compound & case & method & remark & result \\
\hline
AlN(0001) surface with three F atoms per four surface Al atoms & surface Al atom (bonded to 3 N and F; 1.8 Å below the adsorbate-free surface's top heavy atom) beside intact adsorbed AlMe2Cl, at a coverage of 1.00/nm² & PBEsol ΔSCF on r2SCAN+rVV10 geometries & its lab check passed, but had no case like this; the slab has an unscreened polarization field; the slab's own field lowers the top's lines by roughly 0.55 eV against the substrate's; its calibration, in a metal, may not carry over; at best metastable, as a reacted form is lower; a bond of the surface opens & Al 2p3/2 BE (vs. E_vac of the adsorbate-free surface, one-point calibration to experiment) 80.71 eV \\
bare Cu(111) & Al atom (bonded to 3 H and N, and to 3 Cu of the surface) of intact adsorbed AlH3(NMe3), coverage 1.14 per nm² & PBEsol ΔSCF on r2SCAN+rVV10 geometries & its lab check passed, but had no case like this; its calibration, in a metal, may not carry over; at best metastable, as a reacted form is lower & Al 2p3/2 BE (vs. EF, one-point calibration to experiment) 73.21 eV \\
bare alpha-Al₂O₃ (0001) & surface Al atom (bonded to 3 O, and to Cl of the adsorbate; 0.5 Å above the adsorbate-free surface's top heavy atom; one of 2 alike) beside reacted SiCl2 (split into Si (on O) and 2 × Cl (on Al)), at a coverage of 0.73/nm² & HSE06 ΔSCF on r2SCAN+rVV10 geometries & its lab check passed, but had no case like this; its calibration, in a metal, may not carry over; other products may be lower & Al 2p3/2 BE (vs. E_vac of the adsorbate-free surface, one-point calibration to experiment) 78.28 eV \\
clean RuAl(110) surface & surface Al atom (bonded to 6 Ru and 3 Al, and to 2 C of the adsorbate; 0.2 Å below the adsorbate-free surface's top heavy atom) beside intact adsorbed RuCp2, at a coverage of 1.00/nm² & RPBE ΔSCF on r2SCAN+rVV10 geometries & its lab check passed, but had no case like this; partly dissociated, with a bond stretched by over 18%; its calibration, in a metal, may not carry over; at best metastable, as a reacted form is lower & Al 2p3/2 BE (vs. EF, one-point calibration to experiment) 72.07 eV \\
bare Al(111) & surface Al atom (bonded to 6 Al, and to F of the adsorbate; 0.4 Å above the adsorbate-free surface's top heavy atom; one of 2 alike) beside reacted XeF2 (split into Xe (with no bond to the surface) and 2 × F (on Al)), coverage 0.91 per nm² & RPBE ΔSCF on r2SCAN+rVV10 geometries & its lab check passed, but had no case like this; other products may be lower & Al 2p3/2 BE (vs. EF, one-point calibration to experiment) 72.96 eV; ΔBE(Al 2p3/2) vs. the substrate peak 0.32 eV \\
clean W(110) surface & Al atom (in AlCl2; bonded to 2 Cl, and to 4 W of the surface) of the adsorbed product of the step AlCl3 → AlCl2* + Cl*, at a coverage of 0.88/nm² & PBEsol ΔSCF on r2SCAN+rVV10 geometries & its lab check passed, but had no case like this; its calibration, in a metal, may not carry over; the product may have lower forms & Al 2p3/2 BE (vs. EF, one-point calibration to experiment) 73.00 eV \\
NH-terminated TiN(111) (1 ML of NH on the sites of the next N layer) & Al atom (bonded to 3 C, and to N of the surface) of intact adsorbed AlMe3, at a coverage of 1.08/nm² & RPBE ΔSCF on r2SCAN+rVV10 geometries & its lab check passed, but had no case like this; an idealized termination; its calibration, in a metal, may not carry over; the hole is probably overscreened in this small cell & Al 2p3/2 BE (vs. EF, one-point calibration to experiment) 72.62 eV \\
α-cristobalite SiO2(101) with 4.9 single silanols per nm² & Al atom (bonded to 3 C, and to O of the surface) of intact adsorbed Al(iPr)3, coverage 0.61 per nm² & r2SCAN ΔSCF on r2SCAN+rVV10 geometries & its lab check passed, but had no case like this; its calibration, in a metal, may not carry over & Al 2p3/2 BE (vs. E_vac of the adsorbate-free surface, one-point calibration to experiment) 77.35 eV \\
hydroxylated m-ZrO₂(1̄11) slab with 4.5 bridge-bonded OH per nm² of surface & Al atom (bonded to O and 2 C, and to O of the surface) of intact adsorbed AlMe2(OiPr), at a coverage of 0.75/nm² & HSE06 ΔSCF on r2SCAN+rVV10 geometries & its lab check passed, but had no case like this; its calibration, in a metal, may not carry over; a bond of the surface opens & Al 2p3/2 BE (vs. E_vac of the adsorbate-free surface, one-point calibration to experiment) 77.80 eV \\
OH/H-terminated Si₀.₅Ge₀.₅(100) (OH on Si and H on Ge of each dimer, alternating sides along the row) & Al atom (in C2H6Al; bonded to 2 C, and to O of the surface) of the adsorbed product of the step O-H* + AlMe3 → O-AlMe2* + CH4, at a coverage of 0.82/nm² & PBEsol ΔSCF on r2SCAN+rVV10 geometries & its lab check passed, but had no case like this; one random arrangement of the alloy; its calibration, in a metal, may not carry over; the product may have lower forms & Al 2p3/2 BE (vs. E_vac of the adsorbate-free surface, one-point calibration to experiment) 78.47 eV \\
amorphous HfO₂ bearing 6.7 OH groups per square nanometer & Al atom (bonded to 3 N, and to O of the surface) of intact adsorbed Al(NMe2)3, at a coverage of 0.84/nm² & PBEsol ΔSCF on r2SCAN+rVV10 geometries & its lab check passed, but had no case like this; one small patch, and a learned potential made the glass; its calibration, in a metal, may not carry over; at best metastable, as a reacted form is lower & Al 2p3/2 BE (vs. E_vac of the adsorbate-free surface, one-point calibration to experiment) 77.92 eV \\
clean Mo(110) surface & Al atom (bonded to C, and to 3 Mo of the surface) of intact adsorbed AlHMe2, at a coverage of 0.89/nm² & RPBE ΔSCF on r2SCAN+rVV10 geometries & its lab check passed, but had no case like this; partly dissociated, with a bond stretched by over 18%; its calibration, in a metal, may not carry over; at best metastable, as a reacted form is lower & Al 2p3/2 BE (vs. EF, one-point calibration to experiment) 72.64 eV \\